- Be3P2 [R32]: r2SCAN+rVV10 volume per atom 12.5 Å³/atom
- tetragonal Ca1 Pb1 Sn1 Te3 [I4mm], temperature: 600, bands: hse06: Boltzmann transport with scattering in proportion to the density of states (r2SCAN's bands fitted to HSE06's, with spin-orbit coupling) S (undoped, T = 600 K, τ⁻¹ ∝ DOS) -238 μV K⁻¹
- tetragonal Cu2 Rb2 Se4 Ti1 [P4_2/mcm]: r2SCAN+rVV10 B0 35 GPa
- trigonal Hg1 Te5 [P3_221]: DFT-r2SCAN volumetric mass density 6.60 g cm⁻³, ΔE vs. competing phases 20 meV per atom, cohesion energy 2.02 eV/atom
- rhombohedral C5 Mo2 Sc2 Zr1 [R3m]: DFT-r2SCAN heat of formation -0.52 eV/atom
- orthorhombic Cu6 Ga6 Mg1 [Immm], (031) facet: DFT-r2SCAN surface energy 1.07 J m⁻²
- cubic C1 N7 Ta8 [Fm-3m]: r2SCAN, from the optical spectrum plasma frequency of the conduction electrons 7.89 eV
- monoclinic Li1 N5 Si3 Zn1 [P2_1]: DFT-HSE06 theoretical minimum vertical gap between the valence and conduction bands 5.63 eV, volumetric mass density 3.82 g cm⁻³, ΔE vs. competing phases 68 meV per atom